First-principles data

| formula | space group | case | method | remark | result |
|---|---|---|---|---|---|
| WScN3 | P2_1/m | W vacancy (VW) | DFT-HSE06 | further charges may be stable | (2+/0) charge transition level above the VBM 1.32 eV; (2+/0) charge transition level below the CBM 1.26 eV; (0/1-) charge transition level above the VBM 2.21 eV; (0/1-) charge transition level below the CBM 0.38 eV |
| alpha-quartz SiO2 | P3221 | As on Si's site next to Mg on Si's site | DFT-r2SCAN | the host may rearrange around As_Si–Mg_Si(+1) | (1+/0) charge transition level above the VBM 0.39 eV |
| brannerite-type V2CdO6 | - | Mo-for-vanadium substitution (Mo_V) | DD-RSH-CAM | further charges may be stable | (1+/0) charge transition level above the VBM 2.64 eV; (1+/0) charge transition level below the CBM 2.04 eV |
| rock-salt BaS | Fm-3m | La on Ba's site | DFT-HSE06 | - | (1+/0) charge transition level above the VBM 3.08 eV; (1+/0) charge transition level below the CBM 0.04 eV |
| monoclinic HfO2 | P2_1/c | Al–S complex (AlHf–SO) | DFT-r2SCAN | the host may rearrange around Al_Hf–S_O(+5); Al_Hf–S_O(+5) may not be converged; a level of Al_Hf–S_O may be missing | (5+/3+) charge transition level above the VBM 0.07 eV |
| Sc2TeSe2 | Immm | Te vacancy (VTe) | DFT-HSE06 | further charges may be stable | (2+/1+) charge transition level above the VBM 1.27 eV; (2+/1+) charge transition level below the CBM 0.07 eV; (1+/0) charge transition level above the VBM 1.32 eV; (1+/0) charge transition level below the CBM 0.02 eV |
| CdCu2SiSe2S2 | C2 | Se vacancy (VSe) | r²SCAN with HSE06 band edges | - | (2+/0) charge transition level above the VBM 0.30 eV; (2+/0) charge transition level below the CBM 1.56 eV; (0/1-) charge transition level above the VBM 1.73 eV; (0/1-) charge transition level below the CBM 0.14 eV |
| tetragonal LaOF | - | H at an interstitial site (H_i) | r²SCAN with HSE06 band edges | - | (1+/1-) charge transition level above the VBM 3.43 eV; (1+/1-) charge transition level below the CBM 2.93 eV |
| ZrHfO4 | Pc | La–Si complex (LaZr–SiHf), long-range-ordered alloy | PBE0 | the host may rearrange around La_Zr–Si_Hf(+1) | (1+/0) charge transition level above the VBM 1.28 eV |
| KZn2BO3Cl2 | R32 | F-for-O substitution (FO) | DFT-HSE06 | - | (1+/1-) charge transition level above the VBM 4.10 eV; (1+/1-) charge transition level below the CBM 1.49 eV |
| ZrSiO4 | I4_1/amd | Al–La complex (AlSi–LaZr) | DFT-HSE06 | Al_Si–La_Zr(+2) can rearrange into a lower defect; the host may rearrange around Al_Si–La_Zr(+2); the host may rearrange around Al_Si–La_Zr(+1) | (2+/1+) charge transition level above the VBM 0.07 eV; (2+/1+) charge transition level below the CBM 6.38 eV |
| 4H-SiC | P63mc | Ge on Si's site next to Sc on Si's site | DFT-HSE06 | at or just beyond a band edge in HSE06 | (1+/0) charge transition level above the VBM -0.01 eV; (1+/0) charge transition level below the CBM 3.15 eV |
| Cd3HgTe4 | P-43m | Te on the Hg site (TeHg) | DFT-HSE06 | - | (2+/1+) charge transition level above the VBM 0.19 eV; (2+/1+) charge transition level below the CBM 0.93 eV; (1+/0) charge transition level above the VBM 0.36 eV; (1+/0) charge transition level below the CBM 0.76 eV |
| β-B2O3 | Cmc2_1 | Be-for-B substitution (BeB) | DFT-HSE06 | - | (0/1-) charge transition level above the VBM 1.56 eV; (0/1-) charge transition level below the CBM 9.07 eV |
| tetragonal NbDyO4 | - | F-for-O substitution (FO) | DFT-HSE06 | 4f levels left out | (1+/0) charge transition level above the VBM 3.98 eV; (1+/0) charge transition level below the CBM 1.48 eV |
| Y6WO12 | R-3 | N on O's site, site 18f at 0.04 0.18 0.89 | r²SCAN with HSE06 band edges | - | (3+/2+) charge transition level above the VBM 0.61 eV; (3+/2+) charge transition level below the CBM 3.92 eV |